Calculated properties

r²SCAN+DMFT at 600 K with a fixed double counting predicts that Cr3AlC [Pm-3m, cubic] (double counting: fixed, bands: r2scan, kelvin: 600) has a magnetic-ion contribution to the states at the poorer edge of the DMFT gap (0 if there is no gap or a wide band sets it) of 0.00 %. DFT-r2SCAN predicts that Ca2RhO4 [I4/mmm] has a volumetric mass density of 4.70 g/cm³, a formation energy ΔE_cp relative to the most competing phases of 114 meV atom⁻¹, an E_coh per atom of 5.16 eV/atom and a DOS(E_F) of 0.26 per eV per atom. HSE06, on optB86b-vdW's cells predicts that Zn2ScAlS5 [R3m, rhombohedral] has a strain-induced change in E_g (HSE06, 1% in-plane tension) of 46 meV. r²SCAN+rVV10 predicts that Cu2AgP2 [P-1, triclinic] has a formation energy of 0.06 eV/atom. DFT-r2SCAN gives a (010) slab of Be3Zn3P4 [Pmm2, orthorhombic] an E_surf of 0.66 J m⁻². DFT-HSE06 gives LuMg(NO3)5 [P1] a volume per atom of 15.9 Å^3/atom. DFT-r2SCAN gives Cr2MnGe [P4/nmm] a formation energy of 0.00 eV/atom. DFT-r2SCAN predicts that ScPd3Ge [P21/m, monoclinic] has a formation energy of -0.72 eV/atom.